Computed values

With DFT (PBE), we obtain for CaPd2P2 (I4/mmm) (on the lattice of CaPd2As2) a ρ$_{0λ}$ along c of 9.929 10⁻¹⁶ Ω m². Calculations on Sn3CdO4 (C2/m) with rev-vdW-DF2 yield a density ρ of 6.691 g/cm3, an average nearest-neighbor distance ⟨d$_{NN}$⟩ of 2.204 Å, a unit-cell parameter a of 4.898 Å, a b-axis lattice constant of 4.633 Å, a unit cell dimension c of 23.32 Å and a β (conventional cell) of 92.54 deg. Calculations on Ni$_{2}$GeSi (#26) (ε$_{biax}$ = +2.4% in the (001) plane) with LAK yield an average DOS within approximately ±0.2 eV of the Fermi level of 0.284 states/eV per atom. With r2SCAN meta-GGA, we obtain for Pb$_{2}$SiC (#160) an average DOS within approximately ±0.2 eV of the Fermi level of 0.304 states/eV per atom and an average Fermi velocity of 7.006 10⁵ m/s. With DFT (PBEsol), we obtain for Na$_{2}$La$_{2}$Sn$_{3}$O$_{10}$ (#139) a lowest ω$_{opt}$(Γ) (< 0 if imaginary) of -96.20 cm-1. With PET-OMat-S (machine-learned potential), we obtain for VNbO$_{4}$ (#115) an average volume per atom of 10.5 Å3/atom. With DFT (PBE), we obtain for Al2AsP (P3m1) (+3% biaxial strain in the (10-10) plane, other dimensions held) (remark: without LO-TO splitting) a top zone-centre optical mode of 377 cm-1. With PBE+D3(BJ), we obtain for AlVS$_{4}$ (#187) an average DOS within approximately ±0.2 eV of the Fermi level of 0.650 states/eV per atom, a spin polarization around the Fermi energy of -35.32 % and a maximum atom-resolved spin moment of 0.724 μ_B. Calculations on SnGeSi$_{6}$ (#111) (uniaxially strained by +1.5% along [110]) with PW91 yield a calculated min. direct gap of 0.149 eV. Calculations on cubic Laves phase SrPd$_{2}$ with r2SCAN meta-GGA yield a lowest ω$_{opt}$(Γ) (< 0 if imaginary) of 80.53 cm-1. Calculations on Pb$_{2}$SeTe (#166) (ε$_{biax}$ = -1% in the (0001) plane) with DFT (PBE) (remark: without LO-TO splitting) yield a top zone-centre optical mode of 120 cm-1. Calculations on TlAlPAs (P3m1) with PET-MAD-S 1.6+D3(BJ) (machine-learned potential) yield a G$_{VRH}$ of 28.65 GPa, a Young's modulus E in the Hill approximation of 74.95 GPa, an elastic stiffness coefficient c$_{11}$ of 105.0 GPa, an elastic stiffness coefficient c$_{12}$ of 50.46 GPa, an elastic stiffness coefficient c$_{13}$ of 35.25 GPa and an elastic stiffness coefficient c$_{33}$ of 134.4 GPa.